Simulation summary

## amorphous Al2O3 on amorphous In3GaZn2O8, O atom (bonded to 1 H at 1.00 Å, 1 Zn at 1.97 Å, 1 Ga at 2.02 Å and 1 In at 2.35 Å; bonded to the added H; 1.6 Å into the amorphous In3GaZn2O8 from the interface) at an O vacancy with added H (charge +3; 0.9 Å into the amorphous In3GaZn2O8 from the interface) in a stack
PBEsol ΔSCF on HSE06 geometries results
remark: atoms' shifts narrowly missed their lab check; one small model of the interface; includes a wider rearrangement of the stack; atoms move off their sites; the passivant doesn't stay bonded at the defect
ΔE$_B$(O 1s) relative to the same atom in the defect-free system: 2.33 eV
O 1s initial-state shift referenced to the same atom without the defect: 1.97 eV
final-state contribution to the O 1s core-level shift relative to the same atom without the defect: 0.36 eV